Within r2SCAN+SOC, Nb substituting for Ta in Ti3TaIn2C2 in P3m1 (1 in 4) is found to have a DOS within ~0.4 eV of EF of 0.351 states/eV per atom. Within PBEsol, Lu on the Ag site (LuAg) in chalcopyrite AgGaS2 in I-42d (1 in every 10 substituted) is found to have an energy of substitution of -0.53 eV. A 2D sheet of Sn2WMo2S10 in Cm (1L nanosheet) was studied in rVV10, where its cleaving energy equals 0.42 J m-2. Within HSE06+D3(BJ), a 2D sheet of ZrSeTe in C2/m (1L nanosheet) is found to have a conduction band minimum below the vacuum level of 4.87 eV.